According to rev-vdW-DF2//r2SCAN+rVV10, the reaction Ru(EtCp)2 → C14H17Ru* + H* (by C-H scission; Ru(EtCp)2 = bis(ethylcyclopentadienyl)ruthenium) at a full inhibitor layer of butylphosphonic acid (bound by BuPO3H2 + OH* → PC4H10O3* + H2O; 3.8 per nm²), less one molecule per cell, on amorphous-like RuO2 layer on Ru(0001) with 3.8 surface OH per nm² (modelling Ru's native oxide) (1.57 nm² supercell) (remark: not checked against measurements; its electronic state is in doubt; one patch of a glass that a learned potential made; the reference layer relaxed to a lower form) has a reaction energy from the separated reactants to the adsorbed products of 1.31 eV. At the optB88-vdW//r2SCAN+rVV10 level, H2 adsorbed on a full inhibitor layer of iodoethane (bound by EtI → C2H5* + I*; 2.6 per nm²) on pristine Mo(110) (1.54 nm² supercell) (remark: r2SCAN+rVV10 missed its lab check on layers' densities and losses) shows an energy change on adsorption of the intact molecule (negative if bound) of -0.08 eV. According to transition-state theory on optB88-vdW//r2SCAN+rVV10, the reaction [C6H5N]H* + MoO2Cl2 → [C6H5N]MoOCl2(OH)* at a full inhibitor layer of aniline (bound by aniline + OH* → C6H6N* + H2O; 3.6 per nm²) on wurtzite CoO(0001) with 5.7 bridging OH per nm² (a model of cobalt's native oxide) (1.40 nm² cell, gas at 10 Pa) (remark: not checked against measurements; an unconfirmed saddle; its electronic state is in doubt; other bonds change too; the product can fall back, so it assumes a further step that takes 1 s; this method nearly closes the oxide's gap; with estimated vibrations) has a log10 of the net turnover frequency in s⁻¹ at 250 °C, neglecting competing reactions of -9.6, a log10 of the net turnover frequency in s⁻¹ at 400 °C, neglecting competing reactions of -6.3 and a log10 of the net turnover frequency in s⁻¹ at 550 °C, neglecting competing reactions of -6.1. According to r2SCAN+rVV10, the reaction [C6H5N]H* + AlHMe2 → [C6H5N]AlHMe* + CH4 (AlHMe2 = hydridodimethylaluminium) at a full inhibitor layer of aniline (bound by aniline → C6H6N* + ½ H2; 4.5 per nm²) on pristine TiN(100) (1.78 nm² supercell) has a reacting H-C distance at the transition state of 1.46 Å, a reacting Al-N distance at the transition state of 1.92 Å, a reacting N-H distance at the transition state of 1.27 Å and a reacting Al-C distance at the transition state of 2.77 Å.